{"formula": "orthorhombic Bi2GaNaRb2", "sg": "Ibam", "xc": "r²SCAN+rVV10", "hole eff. mass (a direction) [m₀]": 0.32, "hole effective mass along c [m₀]": 1.3, "hole effective mass along [010] [m₀]": 22}
{"formula": "rhombohedral Ba2MnB2O6", "sg": "R-3m", "xc": "r²SCAN+U", "in-plane (ab) hole effective mass [m₀]": 1.7, "hole effective mass along c [m₀]": 3.3}
{"formula": "alpha-PtNa2O3", "xc": "r2SCAN", "hole effective mass along [010] [m₀]": 1.5, "hole eff. mass (a direction) [m₀]": 1.6, "effective hole mass along the ab-plane normal [m₀]": 14}
{"formula": "monoclinic ZrThSr2N4", "sg": "P2/m", "xc": "r2SCAN", "hole eff. mass (a direction) [m₀]": 0.24, "hole effective mass along [010] [m₀]": 0.56, "effective hole mass along the ab-plane normal [m₀]": 1.1}
{"formula": "Ag3B6O10I", "sg": "Pnma", "xc": "r2SCAN", "hole effective mass along [010] [m₀]": 1.3, "hole eff. mass (a direction) [m₀]": 10, "hole effective mass along c [m₀]": 14}
{"formula": "YPaGe2O8", "sg": "I-4m2", "xc": "r2SCAN", "in-plane (ab) hole effective mass [m₀]": 1.6, "hole effective mass along c [m₀]": 8.9}
{"formula": "monoclinic Dy2(SO3)2(SO4)·2H2O", "sg": "C2/c", "xc": "r2SCAN", "effective hole mass along a direction 9° from the a axis [m₀]": 4.4, "valence-band hole effective mass at an angle of 9° to the reciprocal axis c* [m₀]": 4.9, "hole effective mass along [010] [m₀]": 25}
{"formula": "orthorhombic CuC2O4·3H2O", "sg": "Pcca", "xc": "r²SCAN+rVV10", "hole eff. mass (a direction) [m₀]": 16}